{"compound": "missing O atom with 2 H atoms added, near the boundary of amorphous HfO2 on amorphous SiO2", "system": "at a depth of 1.5 Å in amorphous SiO2 from interface 1", "method": "DFT-HSE06", "remark": "one site in one model", "net spin moment, q = +1 [Bohr magnetons]": 1, "peak single-atom spin from Hirshfeld population analysis, on Hf, in the +1 charge state [Bohr magnetons]": 0.42}
{"compound": "organosilicate glass (SiCOH) with CH2 as a quarter of its bridges (modelled as Si32C16O48H32)", "system": "reaction Si-C + H2S → Si-SH + H-C of one molecule with one Si-C bond, at one 1.85 Å bond picked as typical, with the attacked Si bonded to 2 O and 2 C, and the leaving C to 2 H and 2 Si at angles of 110°, 110° and 111° to the bond", "method": "transition-state theory on r2SCAN+rVV10", "remark": "not checked against measurements; the glass is a bond-switching model; may be several orders of magnitude too high; no tunnelling or back reaction", "log10(k/s⁻¹) at 25 °C, with the molecule already next to the bond": -34.9, "log10 of the number of reactions per bond per second at 25 °C when equilibrated with the gas at 1 bar": -34.9}
{"compound": "a 5-atom Ag cluster on W(110), with half a layer of O in threefold hollows (2×1)", "system": "unreacted with the surface", "method": "r2SCAN+rVV10", "remark": "this method missed its lab check; a larger cell may hold a lower, longer shape; the flat form isn't level", "flat-lying to heaped or upright conversion energy [eV]": -0.04}
{"compound": "As_Ga near the Al2O3/cation-terminated In0.5Ga0.5As(001) interface", "system": "interface 2: In0.5Ga0.5As(001)/Al2O3, lower In0.5Ga0.5As face, cation termination, 9.3 Å into In0.5Ga0.5As", "method": "TASK", "remark": "one site in one model; shallow levels aren't counted", "lowest-energy charge state with the Fermi level at the In0.5Ga0.5As valence band edge [e]": 2, "stable defect charge state at EF = EC of In0.5Ga0.5As [e]": 0.00}
{"compound": "bare cubic TaN(100), distorted", "system": "surface Ta atom (bonded to 5 N, and to F of the adsorbate; 0.7 Å below the adsorbate-free surface's top heavy atom) beside intact adsorbed hexafluorobutadiene, coverage 0.65 per nm²", "method": "RPBE ΔSCF on r2SCAN+rVV10 geometries", "remark": "its lab check passed, but had no case like this; the thin slab distorts; the surface is metastable, as it has a lower form; the slab is probably too thin, so it may be 0.4 eV off; at best metastable, as a reacted form is lower", "XPS chemical shift of Ta 4f7/2 from the substrate component [eV]": 0.00}
{"compound": "Ru(0001)-p(2×2)-O (θ = 1/4, hcp sites)", "system": "C atom (in C4H11NSi; bonded to 2 H, N and C; one of 2 alike) of reacted SiH3(NEt2) (split into C4H11NSi (on O and Ru) and 2 × H (on Ru)), areal coverage of 0.99 per square nanometer", "method": "r2SCAN on r2SCAN+rVV10 geometries", "remark": "other products may be lower", "ground-state Bader charge of C [e]": 0.29, "QTAIM charge of C in the presence of the core hole, including the hole's charge [e]": -0.76, "screening electrons gained by the adsorbate with the core hole (Bader count, which overstates charge transfer)": 0.48, "full span of initial-state C 1s XPS shifts within the set of like atoms (highest − lowest) [eV]": 0.12}
{"compound": "F-terminated monoclinic HfO2(001) (7.6 bridging F/nm²)", "system": "C atom (bonded to O and 2 C) of intact adsorbed hexafluoroacetylacetone (enol), areal coverage of 0.95 per square nanometer", "method": "PBEsol ΔSCF on r2SCAN+rVV10 geometries", "remark": "not checked against measurements; one of several forms of this termination; the surface is metastable, as it has a lower form; at best metastable, as a reacted form is lower", "C 1s BE shift from the C site in an isolated Hhfac molecule coordinated to O and 2 C (adjacent non-hydrogen atoms at 1.23, 1.43 and 1.54 Å) [eV]": -2.09}
{"compound": "NbSi2", "space_group": "P6222, No. 180", "system": "W-for-Si substitution", "method": "DFT-r2SCAN", "remark": "not checked against measurements", "solution energy of W relative to bulk W and bulk Si [eV]": 2.74}